{"compound": "Hf in place of one Si atom in the top plane of the Ni/Si-terminated NiSi(010) surface", "system": "axes b < a < c", "method": "rev-vdW-DF2", "height of Hf relative to the top atomic plane of the clean surface [angstrom]": 0.29, "Hf off-centering distance [angstrom]": 0.53, "d_min(Hf–Ni) [angstrom]": 2.47, "d_min(Hf–Si) [angstrom]": 2.86, "Bader charge of the hafnium atom [e]": 1.34, "max. host atom displacement [angstrom]": 0.19}